cubic NiMo₂ (Fm-3m); PBE (remark: doubtful); Fermi velocity averaged over the Fermi surface: 3.585 10⁵ m/s
hexagonal ordered PtSb₀.₅As₀.₅ (P-6m2); r²SCAN; Fermi velocity averaged over the Fermi surface: 7.056 10⁵ m/s
orthorhombic PdCoFe₂ (Cmmm); PBEsol; Fermi velocity averaged over the Fermi surface: 3.193 10⁵ m/s; largest single-site spin moment (m_max): 2.753 μB
hcp Zr; r²SCAN (remark: doubtful); Fermi velocity averaged over the Fermi surface: 3.529 10⁵ m/s
cubic Al₃Ti (Pm-3m), lattice parameters set to HfAl₃ values; r²SCAN (remark: doubtful); Fermi velocity averaged over the Fermi surface: 5.137 10⁵ m/s
hexagonal ZrN (P6₃/mmc), ε = +1% along [0001], all other strain components zero; rev-vdW-DF2 (remark: doubtful); Fermi velocity averaged over the Fermi surface: 4.637 10⁵ m/s
hexagonal Co₂OS (P-6m2); PBE; Fermi velocity averaged over the Fermi surface: 1.854 10⁵ m/s
LuIn3 (Pm-3m), -2.4% biaxial strain in the (001) plane; PBE+D3 (remark: doubtful); Fermi velocity averaged over the Fermi surface: 7.172 10⁵ m/s
orthorhombic TaSiCSn (Pmm2), 20 GPa; PBEsol (remark: doubtful); Fermi velocity averaged over the Fermi surface: 4.744 10⁵ m/s
cubic Ta₃Ge (Pm-3m); PBEsol (remark: doubtful); Fermi velocity averaged over the Fermi surface: 3.328 10⁵ m/s
GaAlNAs (R3m), on the lattice of GaAlNSb; r²SCAN+rVV10 (remark: doubtful); Fermi velocity averaged over the Fermi surface: 8.414 10⁵ m/s
Cu3Au-type ZnPt₃, uniaxial strain ε = +3% along [001]; r²SCAN (remark: doubtful); Fermi velocity averaged over the Fermi surface: 4.133 10⁵ m/s